## freestanding (111)-oriented nonpolar Pbcn Hf₀.₅Zr₀.₅O₂ thin film with a thickness of 5 cation layers, cations ordered in alternating Hf and Zr planes, 4 H₂O added to each face of the 48 Å² surface cell, Miller indices for a 4.9 × 5.7 × 5.2 Å cell
one-shot HSE06 on r2SCAN+rVV10 orbitals and geometries results
remark: not checked against measurements; some molecules are loosely bound and turn easily; sensitive to the arrangement of H; the k-mesh can miss a band edge
electron affinity (EA) from the bulk conduction band minimum, higher-vacuum-level face: 1.75 eV
E_vac − E_CBM(bulk) at the face with the lower vacuum level: 1.00 eV

## unsupported 6-cation-layer ZrO₂ (001) slab cleaved from the antipolar Pbca phase, H₂O adsorbed on both surfaces at 5 per 53 Å² each, indexed to lattice parameters 10.1, 5.3 and 5.1 Å
r2SCAN+rVV10 results
remark: not checked against measurements; some molecules are loosely bound and turn easily; sensitive to the arrangement of H; the k-mesh can miss a band edge
electron affinity (EA) from the bulk conduction band minimum, higher-vacuum-level face: 2.24 eV
E_vac − E_CBM(bulk) at the face with the lower vacuum level: 1.20 eV

## unsupported (112) nanosheet comprising 8 cationic layers of t-HfO₂ (P42/nmc), H₂O adsorbed on both surfaces at 1 per 36 Å² each, indexed to lattice parameters 3.6, 3.6 and 5.2 Å
one-shot HSE06 on r2SCAN+rVV10 orbitals and geometries results
remark: not checked against measurements; it may have no barrier to the lower form; sensitive to the arrangement of H; only metastable; the k-mesh can miss a band edge
electron affinity (EA) from the bulk conduction band minimum, higher-vacuum-level face: 2.38 eV
E_vac − E_CBM(bulk) at the face with the lower vacuum level: 2.20 eV

## a free-standing (101) film of 4 cation layers cut from anatase (I41/amd) TiO2, 2×1 cell, with 2 NH3 taken up on each face per 39 Å² cell
r2SCAN+rVV10 results
remark: not checked against measurements; sensitive to the arrangement of H; the k-mesh can miss a band edge
electron affinity from the bulk CBM, averaged over both surfaces: 2.19 eV